La2Co2O5 (lanthanum cobalt oxide) [#55] / MACE-MPA-0 (machine-learned potential) (remark: doubtful: it relaxed to a cell whose proportions differ from the given one's by over 8%) / bulk modulus B_0: 104 GPa